DFT results

Compound & Space group & Theory & D(E) averaged from about 0.2 eV below to about 0.2 eV above E$_F$ [states/eV per atom] \\
\hline
ordered TiW$_{0.5}$Mo$_{0.5}$Si$_2$ & Pm, #6 & LDA & 0.544 \\